According to DFT (PBEsol), Zr2Pt2AlBi [I-42d] has a conduction-band effective mass of 0.74 m_e.
According to r²SCAN+D3(BJ), BeAg2SnS4 [I-4] has a conduction-band effective mass of 0.21 m_e.
According to DFT-LDA, Zn3As2O6 [P21/c] has a conduction-band effective mass of 0.93 m_e.
At the EV93 level, a nanosheet of MoTe2 (molybdenum ditelluride) [P-6m2] (4 layers) shows a conduction-band effective mass of 0.54 m_e.